Simulation summary

r²SCAN gives Hf$_5$CP$_2$N$_2$ in Cm a mean N–neighbor distance (6 nearest neighbors) of 2.388 angstrom and a mean P–neighbor distance (6 nearest neighbors) of 2.526 angstrom. r²SCAN gives Nb4As3N in C2 a mean N–neighbor distance (6 nearest neighbors) of 2.468 angstrom and a mean As–neighbor distance (6 nearest neighbors) of 2.579 angstrom. GGA-PBE gives TaNbCN in Cm a mean N–neighbor distance (6 nearest neighbors) of 2.255 angstrom and a mean C–neighbor distance (6 nearest neighbors) of 2.252 angstrom. GGA-PBEsol gives Hf$_6$Al$_2$CN in C2/m a mean N–neighbor distance (6 nearest neighbors) of 2.240 angstrom and a mean C–neighbor distance (6 nearest neighbors) of 2.252 angstrom.